Calculated properties

compound & system & functional & remark & a_iso(⁶⁷Zn) [MHz] & axial hyperfine parameter b(⁶⁷Zn) (where A∥ = a + 2b) [MHz] \\
\hline
B4 zinc(II) oxide & nitrogen–sodium defect pair (N_O–Na_Zn), charge -1, spin 1/2, about C3v symmetry, nucleus: Zn with 1 N at 1.93 Å and 3 O at 1.98 to 2.01 Å, 1.93 Å from the atom with the most spin, mean of 3 alike & r²SCAN on HSE06 geometries & the isotropic part lacks core polarization & -30.4 & -2.59 \\